Compound  Symmetry  Theory  Result
LiSbS  P4/nmm  HSE06  calculated E<sub>gap</sub> 0.00 eV
BiIn<sub>2</sub>Te<sub>3</sub>  P-3m1  r2SCAN+rVV10, with independent particles  extinction coefficient k of the film at 193 nm 1.87; index of refraction of the film at 193 nm 1.15
ScSbSe<sub>2</sub>  R-3m  r2SCAN+rVV10  enthalpy of formation -1.12 eV/atom
MgRuO<sub>4</sub>  P2/c  r²SCAN  atomic volume 10.7 Å³ per atom